amorphous InGaZnO4 (cooled at 3 K/ps), In atom (bonded to 6 O; to 5 O without the defect; 3.10 Å from the defect) at an O vacancy holding one H (charge +1; as H on metal; the missing O was bonded to 3 In and 1 Zn; nearest metals Zn at 2.0 Å, In at 2.0 Å, In at 2.7 Å, In at 3.1 Å and Ga at 3.3 Å)
functional: LAK on r2SCAN geometries
remark: such values missed their lab check, which had only other elements; a learned potential made the glass
quadrupole coupling C_Q of ¹¹⁵In: 257 MHz

Ca-Si co-doped wurtzite AlN with 8.33% Ca and 8.33% Si on the cation sites, (0001) thin film under 0% biaxial strain, one quasirandom Al40Ca4Si4N48 supercell
functional: DFT (PBEsol)
remark: not checked against measurements
longitudinal sound speed along c at open circuit: 10.16 km/s

gas-phase reaction Pb(OMe)4 → Pb(OMe)3 + OMe
functional: ωB97M(2)//PBE0-D3(BJ)
remark: not checked against measurements
bond dissociation enthalpy at 298 K: 186.2 kJ/mol

amorphous In-Ga-Zn oxide (In:Ga:Zn = 2:1:2), O atom (bonded to 2 In, 1 Ga and 1 Zn; to 1 In, 1 Ga and 1 Zn without the defect; 3.12 Å from the defect) at an O vacancy holding one H (charge -1; as H on metal; the missing O was bonded to 2 Ga and 1 Zn; nearest metals Zn at 1.7 Å, Ga at 1.8 Å, Ga at 2.6 Å, Zn at 2.9 Å and In at 3.2 Å)
functional: LAK on r2SCAN geometries
remark: such values missed their lab check; a learned potential made the glass; it may ionize in a larger cell; metals trap two of the electrons, and in HSE06 such forms are almost never as stable as charge +1; includes a lasting rearrangement of the glass
quadrupole coupling C_Q of ¹⁷O: -2.56 MHz

the gas-phase ion-pair formation e⁻ + InCl3(py) → InCl3⁻ + pyridine⁺ + e⁻, py: pyridine
functional: PBE0-D3(BJ)//ωB97X-D3(BJ)
remark: not checked against measurements
thermochemical threshold energy at 0 K: 7.89 eV

nitrogen substituting for oxygen in amorphous indium gallium zinc oxide (In:Ga:Zn = 5:1:6), O site with d(O–Ga) = 1.83 Å, d(O–Zn) = 1.90 Å, d(O–In) = 2.20 Å in the defect-free cell
functional: HISS
remark: a learned potential made the glass; not checked against measurements, and a related check on crystals missed; a single hole may be bound too weakly; one site in one model
effective correlation energy U: 0.74 eV

gaseous Se(NH2), name: amidoselenium
functional: CCSD(T)//ωB97X-D3(BJ)
remark: not checked against measurements
vertical ionization energy: 8.54 eV
adiabatic ionization energy: 8.48 eV
vertical electron affinity: 0.89 eV
adiabatic electron affinity: 1.41 eV
anion vertical detachment energy: 1.64 eV

gaseous ZnCl2(PMe3), name: dichloro(trimethylphosphine)zinc
functional: ωB97M-V//ωB97X-D3(BJ)
root-mean-square radius of the orbital emptied by vertical ionization: 2.4 Å

the reaction AlH(CH3)2F* + IrF5* → Al(CH3)2F* + IrHF5* on Al/Ir-terminated IrAl(110)
functional: harmonic transition-state theory on rev-vdW-DF2
remark: this method missed its lab check on barriers; a lower minimum than the products' lies just after the saddle; only an estimate, as no saddle converged
log10 of the backward rate constant in s⁻¹ (300 °C, per site at unit coverages): 13.1

CHCHCCH on the (110) surface of molybdenum
functional: rev-vdW-DF2
net Bader charge on the adsorbate: -1.72 e
work function change on adsorption (one adsorbate per 1.12 nm²): -0.34 eV
highest harmonic wavenumber of the adsorbate: 3010 cm-1

monoclinic hafnium oxide, N–Mg complex (N_O–Mg_Hf), charge +2, spin 1/2, on the O site with 3 Hf at a mean 2.08 Å, about C1 symmetry, nucleus: Hf with 7 O at 2.07 to 2.26 Å, 3.31 Å from the atom with the most spin
functional: DD-PBE0 on HSE06 geometries
remark: the isotropic part lacks core polarization
isotropic ¹⁷⁷Hf hyperfine coupling a: 21.6 MHz
axial ¹⁷⁷Hf hyperfine coupling b (A∥ = a + 2b): 2.49 MHz

splitting of surface-bound MoO2(NH2)Br into surface-bound MoO2(NH2) and one bromine adatom on the (001) face of beta-Mo2N terminated by molybdenum and nitrogen
functional: harmonic transition-state theory on r2SCAN+rVV10//rev-vdW-DF2
remark: the same calculation in rev-vdW-DF2 missed its lab check on barriers
log10 of the forward rate constant in s⁻¹ (200 °C): 10.0
log10 of the forward rate constant in s⁻¹ (300 °C): 10.5
log10 of the forward rate constant in s⁻¹ (400 °C): 10.9
log10 of the backward rate constant in s⁻¹ (300 °C, per site at unit coverages): 12.4

the reaction Al(CH3CH(CH3)O)(N(CH3)2)* → Al(CH3CH(CH3)O)* + N(CH3)2* on Al-terminated γ-TiAl(110)
functional: rev-vdW-DF2
remark: this method missed its lab check
activation barrier from the adsorbed reactant: 1.08 eV

Ga–N bond cleavage in Ga(OH)2(H2O)-NHGa(OH)2(H2O) (a cluster model of GaN) by H2PO4⁻ in aqueous solution, 1 M etchant, 3 more waters treated explicitly, bond from the metal to the incoming group forms first
functional: ωB97M-V/SMD//B3LYP-D4
remark: this method missed its lab check; the change with temperature is unreliable; the metal has fewer neighbors than in many solids, so may react far more easily than its film; the metal may hold too few waters; ωB97M-V's barriers on metals are below measured ones; forms with a further bridge, which can be much lower, were left out
Gibbs energy barrier at 80 °C (largest rise from the reactants or any minimum reached first): 58.4 kJ/mol
log10 of the Eyring rate per bond in s⁻¹ (80 °C, 1 mol/L of etchant): 4.2
Gibbs energy barrier at 160 °C (largest rise from the reactants or any minimum reached first): 60.5 kJ/mol
log10 of the Eyring rate per bond in s⁻¹ (160 °C, 1 mol/L of etchant): 5.7

β-phase Si3N4(0001) covered by 6.0 OH and 6.0 NH per nm², bis(acetylacetonato)dicarbonylruthenium adsorbed, 1.50 nm² surface unit cell, gas-phase pressure of 10 Pa
functional: transition-state theory on ωB97M-V//r2SCAN+rVV10
remark: not checked against measurements; the slab has a lower form
log10 of the equilibrium fractional coverage by the intact molecule, ignoring reactions (250 °C): -7.1

N2O on the (111) surface of nickel
functional: detailed balance with unit sticking on optB88-vdW//rev-vdW-DF2
remark: the same calculation in rev-vdW-DF2 missed its lab check on binding energies
log10 of the desorption rate constant in s⁻¹ (200 °C): 10.1
log10 of the desorption rate constant in s⁻¹ (300 °C): 11.2
log10 of the desorption rate constant in s⁻¹ (400 °C): 12.0